First-principles data

[DD-PBE0 on HSE06 geometries] monoclinic HfO2 (P21/c), Co on Hf's site, charge -2, spin 3/2, about C1 symmetry: net spin on all the Co atoms = 2.75 electrons, net spin on all the Hf atoms = 0.02 electrons, net spin on all the O atoms = 0.23 electrons
[r2SCAN] amorphous InGaZnO4 of low density (5.53 g/cm³), O atom (bonded to 2 In and 2 Ga; 3.97 Å from the defect) at interstitial H (charge +1; as a hydroxyl; nearest metals Ga at 2.3 Å, In at 2.8 Å, In at 2.9 Å, In at 3.2 Å and In at 3.3 Å) (remark: not checked against measurements; a learned potential made the glass; without the cell's charged background, about 0.2 eV higher per unit of positive charge; with the core hole its sign may differ): initial-state O 1s binding-energy shift (relative to its element's mean in the defect-free film) = 0.56 eV, initial-state O 1s binding-energy shift (relative to the same atom without the defect) = 0.20 eV
[r²SCAN on r²SCAN+rVV10 geometries] amorphous SiO2 structure of typical density obtained via bond-switching moves, one CH4 molecule (remark: not checked against measurements; the glass is a bond-switching model): solution energy at the lowest site (from the free gas, negative if bound, median over 5 cells) = -0.05 eV
[optB88-vdW//rev-vdW-DF2] C–H bond scission in C5H6* to give C5H5* and H* on W(110) (remark: the same calculation in rev-vdW-DF2 missed its lab check): activation barrier from the adsorbed reactant = 0.31 eV, energy of the transition state relative to the gas-phase reactant = -2.10 eV
[HSE06 on r²SCAN geometries] amorphous oxide of In and Ga in the atomic ratio 3:1, In atom (bonded to 5 O; 2.70 Å from the defect) at interstitial H (charge +1; as a hydroxyl; nearest metals In at 2.4 Å, Ga at 2.6 Å, In at 2.7 Å, In at 2.9 Å and Ga at 3.2 Å) (remark: such values missed their lab check, which had only other elements; a learned potential made the glass): quadrupole coupling C_Q of ¹¹⁵In = -375 MHz
[r2SCAN] MgO (Fm-3m), B on Mg's site next to interstitial H, charge 0, C3v symmetry, local vibrational mode: the 4th highest of 4, 2-fold degenerate (remark: its lab check passed, but had no case like this): harmonic wavenumber = 761 cm-1, harmonic wavenumber (¹⁰B in place of ¹¹B at the defect's B) = 781 cm-1
[optB88-vdW//rev-vdW-DF2] Rh(C2H5)(PF3)2* + H* → Rh(PF3)2* + C2H6* step on the (111) surface of Rh (remark: this method puts whole depositions too far uphill): reaction energy (each species adsorbed separately) = -0.03 eV
[ωB97M(2)//PBE0-D3(BJ)] the gas-phase reaction Ga(allyl) → Ga + allyl (remark: not checked against measurements): bond dissociation enthalpy at 298 K = 227.0 kJ/mol
[HISS] vacant In site with 3 hydrogen atoms introduced, located close to where amorphous Al2O3 meets the (001) face of bixbyite In2O3, 3.7 Å away from interface 1, within the bixbyite In2O3 (remark: one site in one model; not checked against measurements): binding energy (positive if bound) relative to 3 free H atoms (charge +1 before and after) = 14.94 eV, binding energy (positive if bound) relative to 3 free H atoms (charge 0 before and after) = 15.25 eV, binding energy (positive if bound) relative to 3 free H atoms (Fermi level at the VBM of bixbyite In2O3) = 14.94 eV, binding energy (positive if bound) relative to 3 free H atoms (Fermi level at mid-gap of bixbyite In2O3) = 15.25 eV, binding energy (positive if bound) relative to 3 free H atoms (Fermi level at the CBM of bixbyite In2O3) = 11.55 eV
[r²SCAN on r²SCAN+rVV10 geometries] bare Ru(0001) surface, surface Ru atom (bonded to 9 Ru, and to F of the adsorbate; level with the adsorbate-free surface's top heavy atom) beside reacted SiMe3F (split into C2H6FSi (on Ru) and CH3 (on Ru)), θ = 0.99 nm⁻² (remark: other products may be lower): Bader charge of Ru (ground state) = 0.08 e, Bader charge of Ru (with the core hole, counting its charge) = -0.20 e
[binary-encounter-Bethe (BEB) theory on Hartree-Fock orbitals with an ωB97M-V threshold] gaseous InHF, name: fluorohydridoindium (remark: not checked against measurements): electron-impact ionization rate coefficient (Maxwellian electrons, kT = 2 eV) = 1.9e-16 m³/s, electron-impact ionization rate coefficient (Maxwellian electrons, kT = 3 eV) = 1.3e-15 m³/s, electron-impact ionization rate coefficient (Maxwellian electrons, kT = 5 eV) = 7.2e-15 m³/s, electron-impact ionization rate coefficient (Maxwellian electrons, kT = 10 eV) = 3.5e-14 m³/s
[r2SCAN] HfZrO4 (Pc), interstitial H next to interstitial H, polar orthorhombic phase, Hf and Zr in alternate (001) planes, charge 0 (remark: such values missed their lab check): initial-state O 1s binding-energy shift from the perfect crystal (one atom 4.4 Å from the defect's centre) = 0.11 eV
[HSE06-D3(BJ)//r²SCAN+rVV10 with a ωB97M-V cluster correction] Si(100)-(2×1) slab fully H-capped at the dimers, one H per dimer atom, etch step H2O2(g) → H2O (near the surface, with no covalent bond to it) + O (on its neighbour Si and the site's own Si), with the surface's Si-Si (the named bond) parted (the first reaction of H2O2 near the Si-Si back bond of (*Si)SiF3; once the site has reacted with 2 HF), surface area of 1.18 nm² per cell (remark: not checked against measurements): adsorption energy before reaction (negative if bound) = -0.31 eV, reaction energy (from the separated reactants to the product) = -5.77 eV
[HSE06 (relaxed in HSE06)] N_O in amorphous In-Zn oxide (In:Zn = 1:2), mean of the values at the individual sites (remark: a learned potential made the glass; not checked against measurements, and a related check on crystals missed): transition level below conduction band (+1/0) = 0.40 eV, transition level below conduction band (0/-1) = 0.63 eV, transition level above valence band (+1/-1) = 1.61 eV, transition level above valence band (+1/0) = 1.72 eV, transition level above valence band (0/-1) = 1.49 eV
[HSE06 on r²SCAN geometries] amorphous In-Ga-Zn oxide (In:Ga:Zn = 1:2:1), In atom (neighbours O at 2.06, 2.12, 2.15, 2.20 and 2.23 Å; nearest metal Ga at 2.99 Å; 4.3 Å from the defect) at an O vacancy (charge +1; the missing O was bonded to 2 In, 1 Ga and 1 Zn; nearest metals Zn at 2.1 Å, In at 2.2 Å, In at 2.3 Å, Ga at 2.5 Å and In at 3.3 Å) (remark: a learned potential made the glass; this form is never the stable one in HSE06): net s spin on the atom (in its PAW sphere) = 0.005 electrons, net p spin on the atom (in its PAW sphere) = 0.001 electrons, net d spin on the atom (in its PAW sphere) = 0.000 electrons
[ωB97M-V//ωB97X-D3(BJ)] unimolecular decomposition of the isolated IrF2(NH2) cation to IrF2 + NH2⁺ (remark: not checked against measurements): dissociation energy at 0 K = 4.53 eV
[scalar-relativistic Hartree-Fock] single gas-phase pair of neutral Mn and Fe atoms, lowest electronic state found, relative to the separated-atom limit (remark: not checked against measurements): interaction energy (0.2 Å apart) = 11824.2 eV, interaction energy (0.25 Å apart) = 7161.2 eV, interaction energy (0.3 Å apart) = 4592.4 eV, interaction energy (0.35 Å apart) = 3112.8 eV, interaction energy (0.4 Å apart) = 2206.8 eV, interaction energy (0.45 Å apart) = 1574.8 eV
[r²SCAN with HSE06 band edges] Cu2O (Pn-3m), Ta on Cu's site, with the pure elements as reservoirs (remark: not checked against measurements): formation energy with Fermi level in mid gap = 0.53 eV, most stable charge with Fermi level in mid gap = 0.00 e
[r²SCAN molecular dynamics] H-terminated Si0.5Ge0.5(100)-(2×1) (one H per dimer atom) after addition of 1.6 HF per nm², recoil ejection of GeH2 from the surface, kick along the outward normal to the group GeH2 as a whole, which has 1 Ge-Ge and 1 Ge-Si bonds to the surface and whose Ge lies 1.34 Å below the highest atom, 1.22 nm² cell at 0 K (remark: not checked against measurements): threshold recoil energy = 5.35 eV, ratio of the threshold recoil energy to the frozen-atom removal energy = 1.24
[r²SCAN-D4//PBE0-D3(BJ)] gas-phase reaction Cd(OEt)2 → CdH(OEt) + MeCHO (remark: not checked against measurements): reaction enthalpy at 298 K = 53.3 kJ/mol
[r²SCAN-D4//PBE0-D3(BJ)] gas-phase reaction SiF3(StBu) → SiF3 + StBu (remark: not checked against measurements): bond dissociation enthalpy at 298 K = 378.5 kJ/mol
[r2SCAN] 3C-silicon carbide (F-43m), Ni_i, electrically neutral: distance from Ni to C (the 4 nearest C) = 1.98 Å, stretching force constant between Ni and C (the 4 nearest C) = 9.6 eV/Å², distance from Ni to Si (the 6 nearest Si) = 2.26 Å, stretching force constant between Ni and Si (the 6 nearest Si) = 4.7 eV/Å²
[r2SCAN] amorphous oxide of In and Zn in the atomic ratio 1:3, Zn atom (neighbours O at 2.00, 2.04, 2.09, 2.11 and 2.37 Å; H at 1.74 Å; nearest metal Zn at 2.78 Å; 1.74 Å from the defect) at interstitial H (charge 0; as H on metal; nearest metals Zn at 1.7 Å, Zn at 1.8 Å, Zn at 2.8 Å, Zn at 2.9 Å and In at 2.9 Å) (remark: a learned potential made the glass; the structure isn't a minimum in HSE06; this form is never the stable one in HSE06): net s spin on the atom (in its PAW sphere) = -0.009 electrons, net p spin on the atom (in its PAW sphere) = 0.007 electrons, net d spin on the atom (in its PAW sphere) = 0.066 electrons
[PBEsol ΔSCF on r²SCAN+rVV10 geometries] TiN(111) with a mixed O/OH termination (O:OH = 2:1) filling all sites of the next N layer, N atom (in NH3, which has no bond to the surface; bonded to 3 H; accepting an H bond from O) of reacted NH2 (turned into NH3 (with H from the slab, with no bond to the surface)), θ = 1.08 nm⁻² (remark: its lab check passed, but had no case like this; an idealized termination; other products may be lower; a charge-transfer final state, so the main line may lie higher): core-level N 1s binding energy (from the Fermi level, calibrated to one measured line) = 400.65 eV, core-level N 1s binding-energy shift (relative to the substrate's own line) = 3.21 eV